Simulation summary

Co2 Sn1 Zr2 in P4/mbm (+3% uniaxial strain along [001], other dimensions held) was studied in r²SCAN, where its density of states within about 0.2 eV of the Fermi energy equals 0.845 states/eV per atom, its strain energy equals 9.148 meV atom⁻¹ and its uniaxial stress (+ tensile, − compressive) equals 5.689 GPa. C12 O12 Ru4 S4 in I-43m (at 3 GPa) was studied in optB88-vdW, where its CBM effective mass equals 2.65 m0. Within OFR2, uranium(V,VI) oxide in P-62m (started as Amm2) (remark: doubtful: it includes the strain energy of another functional's geometry) is found to have a formation energy from the elements of -3.3 eV atom⁻¹. Measurements on U3O8 (alpha) find a formation enthalpy of -3574.8 kJ/mol, or -3.3682 eV/atom (298 K). Within PET-OMat-S (machine-learned potential), Ag1 Ba1 Sc1 Se3 in P21/m (-1.6% biaxial strain in the (001) plane) is found to have an atomic volume of 26 Å³/atom.